Computed values

| compound | space group | system | theory | remark | result |
|---|---|---|---|---|---|
| ZrCo2In | Fm-3m | - | r2SCAN | - | elastic Debye temperature 404.4 K |
| MnFeRhGe | F-43m | under biaxial strain of -1.6% in the (111) plane | PBEsol | - | orbital moment of the most magnetic element 0.027 μB; energy relative to the unstrained cell 8.691 meV/atom; mean in-plane stress, positive in tension -7.098 GPa |
| Ba2CuH6 | I4/mmm | - | HSE06 | - | density of states within about 0.2 eV of the Fermi level 0.092 states/eV per atom |
| Pd3Ni3Ag2AuSn6 | R3 | - | LDA | - | density of states within about 0.4 eV of the Fermi level 0.366 states/eV per atom |
| Ca2Cu2Cr2TeS5 | Pm | - | PBEsol | - | net moment 0.50 μB/atom |
| Rb2FeSe2O6 | R-3m | - | OFR2 | - | net moment 0.36 μB/atom |
| Na4C4P3N | Pmm2 | - | PBEsol | - | volume 19.3 Å³/atom |
| C7H5AtO2 | P21 | - | PET-MAD-S 1.6+D3(BJ) (machine-learned potential) | without LO-TO splitting | top optical phonon 3170 cm-1 |
| La4Ag5Au | Amm2 | - | r2SCAN+SOC | - | volume 26.2 Å³/atom |
| In3P2Sb | I4/mmm | - | HISS | - | density of states within about 0.2 eV of the Fermi level 0.368 states/eV per atom |
| ordered Mg0.5Cd0.5Zn2Rh4Si | I4/mmm | - | WC | doubtful: it includes the strain energy of another functional's geometry | energy of formation -0.56 eV/atom |
| Hf2CrRh | P4/mmm | - | PET-OMat-S (machine-learned potential) | - | elastic constant C44 66.07 GPa; Poisson's ratio (Hill average) 0.323; longitudinal speed of sound in a polycrystal 4.352 km/s; transverse speed of sound in a polycrystal 2.226 km/s; elastic Debye temperature 289.0 K |
| Al7N3P3As | Imm2 | on the lattice of Ga7N3P3As | HSE06 | - | computed band gap 0.72 eV |
| BaMgAg2Al | I-4m2 | [110] axis strained uniaxially by +0.5% | PBEsol | - | volume 24.2 Å³/atom |
| Mn2ZnGa | P4/mmm | - | r2SCAN | - | density of states within about 0.2 eV of the Fermi level 0.538 states/eV per atom; mean Fermi velocity 4.276 10⁵ m/s; spin polarisation near the Fermi level -42.22 %; largest spin moment on one atom 3.209 μB |
| C6H8N2O3 | C2/c | pressure: 3 GPa | r2SCAN+rVV10 | - | computed smallest direct gap 3.363 eV |
| Sr3Cu2Zn2As4 | P-3m1 | under biaxial strain of -1.2% in the (0001) plane | r2SCAN | - | strain normal to the (0001) plane 0.734 % |
| YCdAl4 | F-43m | - | PBEsol | - | volume 19.5 Å³/atom |
| Ag2HfSeO6 | Fm-3m | - | LDA | doubtful: it includes the strain energy of another functional's geometry | energy of formation -1.38 eV/atom |
| NiPtBi3 | P21/m | - | r2SCAN | - | volume 23.5 Å³/atom |
| LaLi5 | F-43m | - | HSE06 | - | shear modulus (Hill average) 8.62 GPa; Young's modulus (Hill average) 22.24 GPa; elastic constant C11 28.64 GPa; elastic constant C12 12.18 GPa; elastic constant C44 8.89 GPa; Poisson's ratio (Hill average) 0.290 |
| ordered Ge0.5Si3Sn0.5C3 | R3m | - | SevenNet-0 (machine-learned potential) | - | elastic constant C44 52.81 GPa; Poisson's ratio (Hill average) 0.312; Vickers hardness (empirical estimate) 10.01 GPa; longitudinal speed of sound in a polycrystal 7.702 km/s; transverse speed of sound in a polycrystal 4.028 km/s; elastic Debye temperature 577.4 K |
| ZrHf2Zn3 | P4/mmm | - | HSE06 | - | computed band gap 0.00 eV |
| FeIr3 | Pm-3m | uniaxial ε_[001] = +1.6%, ε⊥ = 0 | PBEsol | - | density of states within about 0.4 eV of the Fermi level 1.113 states/eV per atom; largest spin moment on one atom 2.344 μB; magnetocrystalline anisotropy (positive for an easy axis) -1.551 meV/atom; magnetocrystalline anisotropy per volume (positive for an easy axis) -18.28 MJ/m³; orbital moment of the most magnetic element 0.117 μB; energy relative to the unstrained cell 5.039 meV/atom |
| Ag2CuSn2 | I4/mmm | - | LAK | - | density of states within about 0.2 eV of the Fermi level 0.330 states/eV per atom |
| sodium antimonite (NaSbO2) | C2/c | - | PBEsol | - | mean distance from the O site to its 6 nearest neighbours 2.426 Å |
| ScIrNiGe2 | I-4m2 | keeping the ScCoNiGe2 lattice | PBEsol | - | density of states within about 0.2 eV of the Fermi level 0.629 states/eV per atom |
| Y4TiP5 | I4/m | - | r2SCAN | - | density 4.358 g/cm³; mean distance to the nearest neighbour 2.681 Å; lattice constant a 8.738 Å; lattice constant c 5.573 Å; mean distance from the Ti site to its 6 nearest neighbours 2.671 Å |
| EuOH | R-3m | - | PBEsol | - | net moment 2.00 μB/atom |
| brannerite-type zinc metavanadate | - | [001] axis strained uniaxially by -1% | r2SCAN | - | hole mass (harmonic mean over directions) 1.251 m_e; energy relative to the unstrained cell 0.515 meV/atom; uniaxial stress, positive in tension -1.160 GPa |
| CrIr | P4/mmm | keeping the VIr lattice | WC+SOC | - | net moment 0.00 μB/atom |
| Nb8Pt | Fmmm | - | GFN1-xTB (tight binding) | without LO-TO splitting | top optical phonon 174 cm-1 |